[r2SCAN with HSE06 band edges] ilmenite-type CuVO3 (space group R-3), Cu_V (remark: further charges may be stable): (-/2-) thermodynamic transition level above the valence band edge = 0.14 eV, (-/2-) thermodynamic transition level below the conduction band edge = 1.31 eV, (2-/3-) thermodynamic transition level above the valence band edge = 0.99 eV, (2-/3-) thermodynamic transition level below the conduction band edge = 0.46 eV, (3-/4-) thermodynamic transition level above the valence band edge = 1.25 eV, (3-/4-) thermodynamic transition level below the conduction band edge = 0.21 eV
[r2SCAN+rVV10 with HSE06 band edges] trigonal Ge1 Sb4 Se7 (space group P-3m1), V_Se, Wyckoff position 2d (1/3, 2/3, 0.65) (remark: further charges may be stable): (2+/0) thermodynamic transition level above the valence band edge = 0.25 eV, (2+/0) thermodynamic transition level below the conduction band edge = 0.14 eV
[DD-RSH-CAM] monoclinic Ag2 Mg1 S1 Se3 Si1 (space group Cm), F_Se, site multiplicity 4, Wyckoff letter b, coordinates 0.11, 0.23, 0.71: (+/-) thermodynamic transition level above the valence band edge = 1.91 eV, (+/-) thermodynamic transition level below the conduction band edge = 0.52 eV
[r2SCAN with HSE06 band edges] rhombohedral B2 Ba2 Mg1 O6 (space group R-3m), Al_Mg: (+/-) thermodynamic transition level above the valence band edge = 4.96 eV, (+/-) thermodynamic transition level below the conduction band edge = 1.65 eV
[HSE] In3GaP4 (space group P-43m), Eu on In's site: (0/-) thermodynamic transition level above the valence band edge = 0.68 eV, (0/-) thermodynamic transition level below the conduction band edge = 0.89 eV
[r2SCAN with HSE06 band edges] cubic SrTiO3 (space group Pm-3m), F on O's site (remark: further charges may be stable; The perfect crystal gains by a distortion that a defect or a carrier set off in another calculation, so it is probably unstable at 0 K, and these numbers are for the undistorted form): (+/0) thermodynamic transition level above the valence band edge = 3.34 eV, (+/0) thermodynamic transition level below the conduction band edge = 0.00 eV
[DD-RSH-CAM] orthorhombic Cl2 O2 W1 (space group Pmc21), V_O, Wyckoff position 2a (0, 0.01, 0.23) (remark: further charges may be stable): (2+/+) thermodynamic transition level above the valence band edge = 2.62 eV, (2+/+) thermodynamic transition level below the conduction band edge = 2.02 eV
[DD-RSH-CAM] monoclinic O9 V2 Zn4 (space group P21), interstitial vanadium (remark: further charges may be stable): (2+/+) thermodynamic transition level above the valence band edge = 2.14 eV, (2+/+) thermodynamic transition level below the conduction band edge = 3.51 eV